Calculated properties

| Formula | Case | Method | Remark | Result |
|---|---|---|---|---|
| single gas-phase pair of neutral Si and Ba atoms | lowest electronic state found, relative to the separated-atom limit | scalar-relativistic MP2 | not checked against measurements | interaction potential at an internuclear distance of 0.6 Å 847.0 eV; interaction potential at an internuclear distance of 0.7 Å 514.2 eV; interaction potential at an internuclear distance of 0.8 Å 326.0 eV; interaction potential at an internuclear distance of 0.9 Å 218.9 eV; interaction potential at an internuclear distance of 1 Å 153.5 eV; interaction potential at an internuclear distance of 1.1 Å 108.8 eV |
| single gas-phase pair of neutral Li and Tc atoms | lowest electronic state found, relative to the separated-atom limit | scalar-relativistic ωB97M-V | not checked against measurements | interaction potential at an internuclear distance of 0.8 Å 63.17 eV; interaction potential at an internuclear distance of 0.9 Å 39.09 eV; interaction potential at an internuclear distance of 1 Å 24.09 eV; interaction potential at an internuclear distance of 1.1 Å 14.87 eV; interaction potential at an internuclear distance of 1.2 Å 9.299 eV; interaction potential at an internuclear distance of 1.3 Å 5.988 eV |
| single gas-phase pair of neutral I and Hg atoms | lowest electronic state found, relative to the separated-atom limit | scalar-relativistic Hartree-Fock | not checked against measurements | interaction potential at an internuclear distance of 0.4 Å 9026.0 eV; interaction potential at an internuclear distance of 0.45 Å 6330.1 eV; interaction potential at an internuclear distance of 0.5 Å 4600.8 eV; interaction potential at an internuclear distance of 0.6 Å 2596.3 eV; interaction potential at an internuclear distance of 0.7 Å 1515.2 eV; interaction potential at an internuclear distance of 0.8 Å 919.5 eV |
| an isolated pair of neutral Mn and Te atoms | lowest electronic state found, relative to the separate atoms | scalar-relativistic PBE0 | not checked against measurements | interaction potential at an internuclear distance of 2.2 Å -1.960 eV |
| single gas-phase pair of neutral Be and Mo atoms | lowest electronic state found, relative to the separated-atom limit | scalar-relativistic Hartree-Fock | not checked against measurements | interaction potential at an internuclear distance of 0.1 Å 11422.9 eV; interaction potential at an internuclear distance of 0.125 Å 7869.2 eV; interaction potential at an internuclear distance of 0.15 Å 5688.2 eV; interaction potential at an internuclear distance of 0.2 Å 3324.6 eV; interaction potential at an internuclear distance of 0.25 Å 2164.1 eV; interaction potential at an internuclear distance of 0.3 Å 1478.8 eV |
| single gas-phase pair of neutral P and Zn atoms | lowest electronic state found, relative to the separated-atom limit | scalar-relativistic PBE0 | not checked against measurements | interaction potential at an internuclear distance of 0.2 Å 8560.2 eV; interaction potential at an internuclear distance of 0.25 Å 5355.7 eV; interaction potential at an internuclear distance of 0.3 Å 3495.5 eV; interaction potential at an internuclear distance of 0.35 Å 2349.3 eV; interaction potential at an internuclear distance of 0.4 Å 1633.3 eV; interaction potential at an internuclear distance of 0.45 Å 1176.9 eV |
| single gas-phase pair of neutral Te and Re atoms | lowest electronic state found, relative to the separated-atom limit | scalar-relativistic LDA | not checked against measurements | interaction potential at an internuclear distance of 0.9 Å 475.5 eV; interaction potential at an internuclear distance of 1 Å 301.6 eV |
| single gas-phase pair of neutral Ga and Sb atoms | lowest electronic state found, relative to the separated-atom limit | scalar-relativistic LDA | not checked against measurements | interaction potential at an internuclear distance of 0.3 Å 9581.5 eV; interaction potential at an internuclear distance of 0.35 Å 6439.9 eV; interaction potential at an internuclear distance of 0.4 Å 4537.7 eV; interaction potential at an internuclear distance of 0.45 Å 3218.3 eV; interaction potential at an internuclear distance of 0.5 Å 2292.1 eV; interaction potential at an internuclear distance of 0.6 Å 1255.4 eV |
| an isolated pair of neutral S and As atoms | lowest electronic state found, relative to the separate atoms | scalar-relativistic r²SCAN | not checked against measurements | interaction potential at an internuclear distance of 0.5 Å 1051.7 eV; interaction potential at an internuclear distance of 0.6 Å 580.5 eV; interaction potential at an internuclear distance of 0.7 Å 334.8 eV; interaction potential at an internuclear distance of 0.8 Å 206.4 eV; interaction potential at an internuclear distance of 0.9 Å 133.3 eV; interaction potential at an internuclear distance of 1 Å 87.68 eV |
| single gas-phase pair of neutral C and F atoms | lowest electronic state found, relative to the separated-atom limit | scalar-relativistic ωB97M-V | not checked against measurements | interaction potential at an internuclear distance of 0.6 Å 73.12 eV; interaction potential at an internuclear distance of 0.7 Å 33.87 eV; interaction potential at an internuclear distance of 0.8 Å 13.49 eV; interaction potential at an internuclear distance of 0.9 Å 2.911 eV; interaction potential at an internuclear distance of 1 Å -2.369 eV; interaction potential at an internuclear distance of 1.1 Å -4.793 eV |
| single gas-phase pair of neutral Sn and Sb atoms | lowest electronic state found, relative to the separated-atom limit | scalar-relativistic LDA | not checked against measurements | interaction potential at an internuclear distance of 2.4 Å -3.202 eV |
| single gas-phase pair of neutral Xe and La atoms | lowest electronic state found, relative to the separated-atom limit | scalar-relativistic PBE0 | not checked against measurements | interaction potential at an internuclear distance of 0.35 Å 10739.8 eV; interaction potential at an internuclear distance of 0.4 Å 7413.0 eV; interaction potential at an internuclear distance of 0.45 Å 5295.3 eV; interaction potential at an internuclear distance of 0.5 Å 3817.1 eV; interaction potential at an internuclear distance of 0.6 Å 2090.0 eV; interaction potential at an internuclear distance of 0.7 Å 1273.1 eV |
| an isolated pair of neutral Ar and Pd atoms | lowest electronic state found, relative to the separate atoms | scalar-relativistic CCSD(T) | not checked against measurements | interaction potential at an internuclear distance of 0.7 Å 519.7 eV; interaction potential at an internuclear distance of 0.8 Å 306.4 eV; interaction potential at an internuclear distance of 0.9 Å 184.0 eV; interaction potential at an internuclear distance of 1 Å 114.2 eV; interaction potential at an internuclear distance of 1.1 Å 72.92 eV; interaction potential at an internuclear distance of 1.2 Å 47.42 eV |
| an isolated pair of neutral C and Ag atoms | lowest electronic state found, relative to the separate atoms | scalar-relativistic ωB97M-V | not checked against measurements | interaction potential at an internuclear distance of 1 Å 37.59 eV; interaction potential at an internuclear distance of 1.1 Å 22.68 eV; interaction potential at an internuclear distance of 1.2 Å 13.51 eV; interaction potential at an internuclear distance of 1.3 Å 7.685 eV; interaction potential at an internuclear distance of 1.4 Å 3.993 eV; interaction potential at an internuclear distance of 1.5 Å 1.650 eV |
| an isolated pair of neutral As atoms | lowest electronic state found, relative to the separate atoms | scalar-relativistic PBE0 | not checked against measurements | interaction potential at an internuclear distance of 1.2 Å 46.35 eV; interaction potential at an internuclear distance of 1.3 Å 28.59 eV; interaction potential at an internuclear distance of 1.4 Å 16.69 eV; interaction potential at an internuclear distance of 1.5 Å 8.730 eV; interaction potential at an internuclear distance of 1.6 Å 3.483 eV; interaction potential at an internuclear distance of 1.8 Å -1.921 eV |
| isolated neutral Co–Co diatomic system | lowest electronic state found, relative to the separated-atom limit | scalar-relativistic ωB97M-V | not checked against measurements | interaction potential at an internuclear distance of 0.6 Å 590.2 eV; interaction potential at an internuclear distance of 0.7 Å 323.7 eV; interaction potential at an internuclear distance of 0.8 Å 186.6 eV; interaction potential at an internuclear distance of 0.9 Å 109.8 eV; interaction potential at an internuclear distance of 1 Å 65.30 eV; interaction potential at an internuclear distance of 1.1 Å 38.67 eV |
| single gas-phase pair of neutral H and Zr atoms | lowest electronic state found, relative to the separated-atom limit | scalar-relativistic MP2 | not checked against measurements | interaction potential at an internuclear distance of 0.25 Å 529.3 eV; interaction potential at an internuclear distance of 0.3 Å 366.1 eV; interaction potential at an internuclear distance of 0.35 Å 265.3 eV; interaction potential at an internuclear distance of 0.4 Å 196.7 eV; interaction potential at an internuclear distance of 0.45 Å 147.5 eV; interaction potential at an internuclear distance of 0.5 Å 111.4 eV |
| single gas-phase pair of neutral N and Ne atoms | lowest electronic state found, relative to the separated-atom limit | scalar-relativistic MP2 | not checked against measurements | interaction potential at an internuclear distance of 0.7 Å 61.87 eV; interaction potential at an internuclear distance of 0.8 Å 36.53 eV; interaction potential at an internuclear distance of 0.9 Å 22.76 eV; interaction potential at an internuclear distance of 1 Å 15.09 eV; interaction potential at an internuclear distance of 1.1 Å 10.66 eV; interaction potential at an internuclear distance of 1.2 Å 7.993 eV |
| single gas-phase pair of neutral Sr and Ir atoms | lowest electronic state found, relative to the separated-atom limit | scalar-relativistic Hartree-Fock | not checked against measurements; lacks spin-orbit coupling, which matters here | interaction potential at an internuclear distance of 1.8 Å 6.107 eV; interaction potential at an internuclear distance of 2 Å 3.146 eV; interaction potential at an internuclear distance of 2.2 Å 1.535 eV |
| an isolated pair of neutral Al and Mo atoms | lowest electronic state found, relative to the separate atoms | scalar-relativistic ωB97M-V | not checked against measurements | interaction potential at an internuclear distance of 1.8 Å 2.490 eV; interaction potential at an internuclear distance of 2 Å 0.633 eV; interaction potential at an internuclear distance of 2.2 Å -0.429 eV; interaction potential at an internuclear distance of 2.4 Å -1.035 eV |
| an isolated pair of neutral Rb and W atoms | lowest electronic state found, relative to the separate atoms | scalar-relativistic LDA | not checked against measurements | interaction potential at an internuclear distance of 0.8 Å 567.9 eV; interaction potential at an internuclear distance of 0.9 Å 352.3 eV; interaction potential at an internuclear distance of 1 Å 222.4 eV |
| single gas-phase pair of neutral In and Re atoms | lowest electronic state found, relative to the separated-atom limit | scalar-relativistic LDA | not checked against measurements | interaction potential at an internuclear distance of 0.9 Å 438.3 eV; interaction potential at an internuclear distance of 1 Å 274.0 eV |
| single gas-phase pair of neutral Si and Mo atoms | lowest electronic state found, relative to the separated-atom limit | scalar-relativistic ωB97M-V | not checked against measurements | interaction potential at an internuclear distance of 0.2 Å 10746.1 eV; interaction potential at an internuclear distance of 0.25 Å 6584.4 eV; interaction potential at an internuclear distance of 0.3 Å 4300.8 eV; interaction potential at an internuclear distance of 0.35 Å 2974.7 eV; interaction potential at an internuclear distance of 0.4 Å 2144.5 eV; interaction potential at an internuclear distance of 0.45 Å 1552.5 eV |
| single gas-phase pair of neutral He and As atoms | lowest electronic state found, relative to the separated-atom limit | scalar-relativistic CCSD(T) | not checked against measurements | interaction potential at an internuclear distance of 0.3 Å 553.5 eV; interaction potential at an internuclear distance of 0.35 Å 384.3 eV; interaction potential at an internuclear distance of 0.4 Å 279.1 eV; interaction potential at an internuclear distance of 0.45 Å 209.4 eV; interaction potential at an internuclear distance of 0.5 Å 160.0 eV; interaction potential at an internuclear distance of 0.6 Å 95.14 eV |
| single gas-phase pair of neutral N and Tl atoms | lowest electronic state found, relative to the separated-atom limit | scalar-relativistic LDA | not checked against measurements | interaction potential at an internuclear distance of 0.2 Å 8907.7 eV; interaction potential at an internuclear distance of 0.25 Å 5532.2 eV; interaction potential at an internuclear distance of 0.3 Å 3601.2 eV; interaction potential at an internuclear distance of 0.35 Å 2425.0 eV; interaction potential at an internuclear distance of 0.4 Å 1695.2 eV; interaction potential at an internuclear distance of 0.45 Å 1221.5 eV |
| single gas-phase pair of neutral B and Au atoms | lowest electronic state found, relative to the separated-atom limit | scalar-relativistic LDA | not checked against measurements | interaction potential at an internuclear distance of 0.2 Å 6264.4 eV; interaction potential at an internuclear distance of 0.25 Å 3856.2 eV; interaction potential at an internuclear distance of 0.3 Å 2532.5 eV; interaction potential at an internuclear distance of 0.35 Å 1718.3 eV; interaction potential at an internuclear distance of 0.4 Å 1196.9 eV; interaction potential at an internuclear distance of 0.45 Å 856.9 eV |
| single gas-phase pair of neutral Zr and I atoms | lowest electronic state found, relative to the separated-atom limit | scalar-relativistic LDA | not checked against measurements | interaction potential at an internuclear distance of 0.35 Å 8279.7 eV; interaction potential at an internuclear distance of 0.4 Å 5674.2 eV; interaction potential at an internuclear distance of 0.45 Å 4062.2 eV; interaction potential at an internuclear distance of 0.5 Å 3020.4 eV; interaction potential at an internuclear distance of 0.6 Å 1745.3 eV; interaction potential at an internuclear distance of 0.7 Å 1021.5 eV |
| an isolated pair of neutral He and Hg atoms | lowest electronic state found, relative to the separate atoms | scalar-relativistic MP2 | not checked against measurements | interaction potential at an internuclear distance of 0.1 Å 9734.4 eV; interaction potential at an internuclear distance of 0.125 Å 6628.9 eV; interaction potential at an internuclear distance of 0.15 Å 4713.7 eV; interaction potential at an internuclear distance of 0.2 Å 2614.3 eV; interaction potential at an internuclear distance of 0.25 Å 1608.3 eV; interaction potential at an internuclear distance of 0.3 Å 1064.5 eV |
| single gas-phase pair of neutral Ge and Pb atoms | lowest electronic state found, relative to the separated-atom limit | scalar-relativistic Hartree-Fock | not checked against measurements; lacks spin-orbit coupling, which matters here | interaction potential at an internuclear distance of 1.8 Å 7.191 eV; interaction potential at an internuclear distance of 2 Å 2.486 eV; interaction potential at an internuclear distance of 2.2 Å 0.390 eV; interaction potential at an internuclear distance of 2.4 Å -0.570 eV |
| single gas-phase pair of neutral As and I atoms | lowest electronic state found, relative to the separated-atom limit | scalar-relativistic LDA | not checked against measurements | interaction potential at an internuclear distance of 1.3 Å 57.72 eV; interaction potential at an internuclear distance of 1.4 Å 38.08 eV; interaction potential at an internuclear distance of 1.5 Å 24.51 eV; interaction potential at an internuclear distance of 1.6 Å 15.11 eV; interaction potential at an internuclear distance of 1.8 Å 4.230 eV; interaction potential at an internuclear distance of 2 Å -0.683 eV |
| single gas-phase pair of neutral Sc and Mo atoms | lowest electronic state found, relative to the separated-atom limit | scalar-relativistic r²SCAN | not checked against measurements | interaction potential at an internuclear distance of 0.25 Å 9243.8 eV; interaction potential at an internuclear distance of 0.3 Å 6140.0 eV; interaction potential at an internuclear distance of 0.35 Å 4181.9 eV; interaction potential at an internuclear distance of 0.4 Å 2893.3 eV; interaction potential at an internuclear distance of 0.45 Å 2074.6 eV; interaction potential at an internuclear distance of 0.5 Å 1528.3 eV |
| single gas-phase pair of neutral K and W atoms | lowest electronic state found, relative to the separated-atom limit | scalar-relativistic MP2 | not checked against measurements; lacks spin-orbit coupling, which matters here; less sure, as one determinant describes the pair poorly | interaction potential at an internuclear distance of 2.2 Å 1.315 eV; interaction potential at an internuclear distance of 2.4 Å 0.375 eV; interaction potential at an internuclear distance of 2.6 Å -0.208 eV; interaction potential at an internuclear distance of 2.8 Å -0.529 eV |